Computed values

crystal & space group & functional & result \\
\hline
La5Ge3N9 & Aea2, #41 & r²SCAN & mean Bader charge (La) 1.92 e; mean Bader charge (Ge) 1.98 e; mean Bader charge (N) -1.73 e \\
Y2InGa9 & P4/mmm & r²SCAN & reflectance (450 nm) 79 %; reflectance (550 nm) 81 %; reflectance (633 nm) 81 %; reflectance (650 nm) 81 % \\
CoTa2F12 & P-1, #2 & r²SCAN+U+rVV10 & sizes of spin moments (with spin-orbit coupling, Co) 2.65 μB; net spin moment (with spin-orbit coupling) 3.00 μB per formula unit \\
La2AgAlS5 & Cmc2_1, #36 & r²SCAN & shear modulus 28.9 GPa; Young's modulus 75.8 GPa; Poisson ratio 0.31; density 4.78 g/cm³; hydrostatic bulk modulus 64.2 GPa; universal anisotropy index 0.72 \\
RbTlMgI4 & P21/m & r²SCAN+rVV10 & field gradient Vzz (Mg) 0.29 ×10²¹ V/m²; field gradient's asymmetry (Mg) 0.47; quadrupole coupling size (Mg) 1.40 MHz; highest NQR line (Mg) 0.403 MHz \\
Hf2NbN3 & C2/m, #12 & r²SCAN & interband ε2 (3 eV) 4.0; interband ε2 (5 eV) 3.2 \\
C32H28Cl4CuN6O2 & P-1, #2 & r²SCAN+rVV10 shifted to the HSE06 gap & refractive index at 589 nm (at 35° from b) 1.60; refractive index at 589 nm (at 27° from a) 1.81; refractive index at 589 nm (at 24° from c) 1.86 \\
Al2SnTe & I-42d & r²SCAN + spin-orbit coupling & valence split off energy 0.57 eV; valence spin splitting 6 meV; conduction spin splitting 0.00 meV \\